atomic S on the Si-terminated CoSi2(111) surface, 2.0 S atoms/nm², most stable site by rev-vdW-DF2 => lowest of three vibrational eigenfrequencies with only the S atom free to move 138 cm^-1, median of the three sulfur vibration frequencies in the rigid-lattice approximation 158 cm^-1, ν_max(S) (highest of 3 modes, fixed host) 307 cm^-1